At the r2SCAN level, YRh2Zn (P4/mmm) shows an Y 4d projected DOS at the Fermi level (states/eV per Y atom) of 0.29, a Rh 4d projected DOS at the Fermi level (states/eV per Rh atom) of 0.40 and a Zn 3d projected DOS at the Fermi level (states/eV per Zn atom) of 0.005.
According to r2SCAN, Sc2CrC3 (Pbam) has a Sc 3d projected DOS at the Fermi level (states/eV per Sc atom) of 0.34, a Cr 3d projected DOS at the Fermi level (states/eV per Cr atom) of 0.89 and a C 2p projected DOS at the Fermi level (states/eV per C atom) of 0.12.
At the r2SCAN level, cubic Sr6In2N (Fm-3m, no. 225) shows a Sr 4d projected DOS at the Fermi level (states/eV per Sr atom) of 0.36, an In 5s projected DOS at the Fermi level (states/eV per In atom) of 0.017, an In 5p projected DOS at the Fermi level (states/eV per In atom) of 1.23 and a N 2p projected DOS at the Fermi level (states/eV per N atom) of 0.021.
According to r2SCAN, rhombohedral AgIn3Sn2S8 (R3m, no. 160) has an Ag 4d projected DOS at the Fermi level (states/eV per Ag atom) of 0.005, an In 5s projected DOS at the Fermi level (states/eV per In atom) of 0.003, an In 5p projected DOS at the Fermi level (states/eV per In atom) of 0.002, a Sn 5s projected DOS at the Fermi level (states/eV per Sn atom) of 0.094, a Sn 5p projected DOS at the Fermi level (states/eV per Sn atom) of 0.026 and a S 3p projected DOS at the Fermi level (states/eV per S atom) of 0.050.
According to r2SCAN, MnAu5 (P4/mmm) has a Mn 3d projected DOS at the Fermi level (states/eV per Mn atom) of 0.31 and an Au 5d projected DOS at the Fermi level (states/eV per Au atom) of 0.079.
According to r2SCAN, tetragonal TaVMn2Ir2Al2 (P-4m2, no. 115) has a Ta 5d projected DOS at the Fermi level (states/eV per Ta atom) of 0.029, a V 3d projected DOS at the Fermi level (states/eV per V atom) of 0.092, a Mn 3d projected DOS at the Fermi level (states/eV per Mn atom) of 0.074, an Ir 5d projected DOS at the Fermi level (states/eV per Ir atom) of 0.023 and an Al 3p projected DOS at the Fermi level (states/eV per Al atom) of 0.003.
According to r2SCAN, HfCu2Zn3 (P6/mmm) has a Hf 5d projected DOS at the Fermi level (states/eV per Hf atom) of 0.78, a Cu 3d projected DOS at the Fermi level (states/eV per Cu atom) of 0.083 and a Zn 3d projected DOS at the Fermi level (states/eV per Zn atom) of 0.008.
According to r2SCAN, tetragonal LaY6In (P4/mmm, no. 123) has a La 5d projected DOS at the Fermi level (states/eV per La atom) of 0.66, a La 4f projected DOS at the Fermi level (states/eV per La atom) of 0.080, an Y 4d projected DOS at the Fermi level (states/eV per Y atom) of 0.70, an In 5s projected DOS at the Fermi level (states/eV per In atom) of 0.008 and an In 5p projected DOS at the Fermi level (states/eV per In atom) of 0.18.
According to r2SCAN, hexagonal Y7Ag3 (P6_3mc, no. 186) has an Y 4d projected DOS at the Fermi level (states/eV per Y atom) of 0.98 and an Ag 4d projected DOS at the Fermi level (states/eV per Ag atom) of 0.035.
According to r2SCAN, tetragonal FePd4Cu3 (P4/mmm, no. 123) has a Fe 3d projected DOS at the Fermi level (states/eV per Fe atom) of 0.58, a Pd 4d projected DOS at the Fermi level (states/eV per Pd atom) of 0.13 and a Cu 3d projected DOS at the Fermi level (states/eV per Cu atom) of 0.11.
At the r2SCAN level, orthorhombic Y3Ir3Zn (Cmcm, no. 63) shows an Y 4d projected DOS at the Fermi level (states/eV per Y atom) of 0.53, an Ir 5d projected DOS at the Fermi level (states/eV per Ir atom) of 0.42 and a Zn 3d projected DOS at the Fermi level (states/eV per Zn atom) of 0.015.
At the r2SCAN level, orthorhombic Sr2Cu5Ge3 (Ibam, no. 72) shows a Sr 4d projected DOS at the Fermi level (states/eV per Sr atom) of 0.41, a Cu 3d projected DOS at the Fermi level (states/eV per Cu atom) of 0.12, a Ge 4s projected DOS at the Fermi level (states/eV per Ge atom) of 0.035 and a Ge 4p projected DOS at the Fermi level (states/eV per Ge atom) of 0.52.
According to r2SCAN, Pa4NpO10 (R-3m) has a Pa 6d projected DOS at the Fermi level (states/eV per Pa atom) of 0.045, a Pa 5f projected DOS at the Fermi level (states/eV per Pa atom) of 1.19, a Np 6d projected DOS at the Fermi level (states/eV per Np atom) of 0.026, a Np 5f projected DOS at the Fermi level (states/eV per Np atom) of 0.26 and an O 2p projected DOS at the Fermi level (states/eV per O atom) of 0.017.
According to r2SCAN, orthorhombic V2RhIr (Cmmm, no. 65) has a V 3d projected DOS at the Fermi level (states/eV per V atom) of 1.19, a Rh 4d projected DOS at the Fermi level (states/eV per Rh atom) of 0.36 and an Ir 5d projected DOS at the Fermi level (states/eV per Ir atom) of 0.34.
At the r2SCAN level, monoclinic BaSr3Zn (C2/m, no. 12) shows a Ba 5d projected DOS at the Fermi level (states/eV per Ba atom) of 0.76, a Sr 4d projected DOS at the Fermi level (states/eV per Sr atom) of 0.63 and a Zn 3d projected DOS at the Fermi level (states/eV per Zn atom) of 0.003.
According to r2SCAN, tetragonal BaMg8Zn4 (I4/mmm, no. 139) has a Ba 5d projected DOS at the Fermi level (states/eV per Ba atom) of 1.17 and a Zn 3d projected DOS at the Fermi level (states/eV per Zn atom) of 0.005.
At the r2SCAN+rVV10 level, Ba2SrLaSe4 (P2/m) shows a Ba 5d projected DOS at the Fermi level (states/eV per Ba atom) of 0.44, a Sr 4d projected DOS at the Fermi level (states/eV per Sr atom) of 0.22, a La 5d projected DOS at the Fermi level (states/eV per La atom) of 0.75, a La 4f projected DOS at the Fermi level (states/eV per La atom) of 0.11 and a Se 4p projected DOS at the Fermi level (states/eV per Se atom) of 0.030.
At the r2SCAN+rVV10 level, Ba3AuP (P21/m) shows a Ba 5d projected DOS at the Fermi level (states/eV per Ba atom) of 0.62, an Au 5d projected DOS at the Fermi level (states/eV per Au atom) of 0.016 and a P 3p projected DOS at the Fermi level (states/eV per P atom) of 0.20.
At the r2SCAN level, rhombohedral LaNiPtAl (R3m, no. 160) shows a La 5d projected DOS at the Fermi level (states/eV per La atom) of 0.64, a La 4f projected DOS at the Fermi level (states/eV per La atom) of 0.097, a Ni 3d projected DOS at the Fermi level (states/eV per Ni atom) of 0.38, a Pt 5d projected DOS at the Fermi level (states/eV per Pt atom) of 0.19 and an Al 3p projected DOS at the Fermi level (states/eV per Al atom) of 0.64.
At the r2SCAN level, Sr2Ir4SnSb3 (P-4m2) shows a Sr 4d projected DOS at the Fermi level (states/eV per Sr atom) of 0.31, an Ir 5d projected DOS at the Fermi level (states/eV per Ir atom) of 0.44, a Sn 5s projected DOS at the Fermi level (states/eV per Sn atom) of 0.030, a Sn 5p projected DOS at the Fermi level (states/eV per Sn atom) of 0.33, a Sb 5s projected DOS at the Fermi level (states/eV per Sb atom) of 0.022 and a Sb 5p projected DOS at the Fermi level (states/eV per Sb atom) of 0.25.
At the r2SCAN level, hexagonal Ti3Pd2In3 (P-62m, no. 189) shows a Ti 3d projected DOS at the Fermi level (states/eV per Ti atom) of 0.76, a Pd 4d projected DOS at the Fermi level (states/eV per Pd atom) of 0.20, an In 5s projected DOS at the Fermi level (states/eV per In atom) of 0.029 and an In 5p projected DOS at the Fermi level (states/eV per In atom) of 0.13.
According to r2SCAN, Nb2MoSn (P42/mmc) has a Nb 4d projected DOS at the Fermi level (states/eV per Nb atom) of 0.62, a Mo 4d projected DOS at the Fermi level (states/eV per Mo atom) of 0.37, a Sn 5s projected DOS at the Fermi level (states/eV per Sn atom) of 0.014 and a Sn 5p projected DOS at the Fermi level (states/eV per Sn atom) of 0.090.
According to r2SCAN, orthorhombic PuNiC2 (Amm2, no. 38) has a Pu 6d projected DOS at the Fermi level (states/eV per Pu atom) of 0.33, a Pu 5f projected DOS at the Fermi level (states/eV per Pu atom) of 1.03, a Ni 3d projected DOS at the Fermi level (states/eV per Ni atom) of 0.23 and a C 2p projected DOS at the Fermi level (states/eV per C atom) of 0.093.
At the r2SCAN level, orthorhombic MnPt2Zn2 (Cmmm, no. 65) shows a Mn 3d projected DOS at the Fermi level (states/eV per Mn atom) of 0.31, a Pt 5d projected DOS at the Fermi level (states/eV per Pt atom) of 0.18 and a Zn 3d projected DOS at the Fermi level (states/eV per Zn atom) of 0.006.
At the r2SCAN+rVV10 level, monoclinic Ni2VSe3 (P2_1/m, no. 11) shows a Ni 3d projected DOS at the Fermi level (states/eV per Ni atom) of 0.74, a V 3d projected DOS at the Fermi level (states/eV per V atom) of 0.45 and a Se 4p projected DOS at the Fermi level (states/eV per Se atom) of 0.31.
According to r2SCAN, trigonal Y3Pt9GaB2 (P-3m1, no. 164) has an Y 4d projected DOS at the Fermi level (states/eV per Y atom) of 0.14, a Pt 5d projected DOS at the Fermi level (states/eV per Pt atom) of 0.085, a Ga 4s projected DOS at the Fermi level (states/eV per Ga atom) of 0.025, a Ga 4p projected DOS at the Fermi level (states/eV per Ga atom) of 0.13 and a B 2p projected DOS at the Fermi level (states/eV per B atom) of 0.15.
According to r2SCAN, monoclinic LaAu11Sn (C2/m, no. 12) has a La 5d projected DOS at the Fermi level (states/eV per La atom) of 0.57, a La 4f projected DOS at the Fermi level (states/eV per La atom) of 0.10, an Au 5d projected DOS at the Fermi level (states/eV per Au atom) of 0.074, a Sn 5s projected DOS at the Fermi level (states/eV per Sn atom) of 0.15 and a Sn 5p projected DOS at the Fermi level (states/eV per Sn atom) of 0.34.
According to r2SCAN, orthorhombic GdSnGe (Cmcm, no. 63) has a Gd 5d projected DOS at the Fermi level (states/eV per Gd atom) of 0.52, a Gd 4f projected DOS at the Fermi level (states/eV per Gd atom) of 0.036, a Sn 5s projected DOS at the Fermi level (states/eV per Sn atom) of 0.039, a Sn 5p projected DOS at the Fermi level (states/eV per Sn atom) of 0.40, a Ge 4s projected DOS at the Fermi level (states/eV per Ge atom) of 0.016 and a Ge 4p projected DOS at the Fermi level (states/eV per Ge atom) of 0.22.
According to r2SCAN, cubic La12Co6Cu (Im-3, no. 204) has a La 5d projected DOS at the Fermi level (states/eV per La atom) of 0.77, a La 4f projected DOS at the Fermi level (states/eV per La atom) of 0.082, a Co 3d projected DOS at the Fermi level (states/eV per Co atom) of 0.65 and a Cu 3d projected DOS at the Fermi level (states/eV per Cu atom) of 0.053.
At the r2SCAN level, cubic Ba2ZnNbO6 (Fm-3m, no. 225) shows a Ba 5d projected DOS at the Fermi level (states/eV per Ba atom) of 0.026, a Zn 3d projected DOS at the Fermi level (states/eV per Zn atom) of 0.22, a Nb 4d projected DOS at the Fermi level (states/eV per Nb atom) of 0.023 and an O 2p projected DOS at the Fermi level (states/eV per O atom) of 0.73.
According to r2SCAN+U+rVV10, trigonal BaAgMnCl6 (P-31c, no. 163) has an Ag 4d projected DOS at the Fermi level (states/eV per Ag atom) of 0.37, a Ba 5d projected DOS at the Fermi level (states/eV per Ba atom) of 0.015, a Mn 3d projected DOS at the Fermi level (states/eV per Mn atom) of 0.35 and a Cl 3p projected DOS at the Fermi level (states/eV per Cl atom) of 0.19.
At the r2SCAN level, monoclinic La6RuPd2 (P2_1/c, no. 14) shows a La 5d projected DOS at the Fermi level (states/eV per La atom) of 1.10, a La 4f projected DOS at the Fermi level (states/eV per La atom) of 0.10, a Ru 4d projected DOS at the Fermi level (states/eV per Ru atom) of 0.28 and a Pd 4d projected DOS at the Fermi level (states/eV per Pd atom) of 0.10.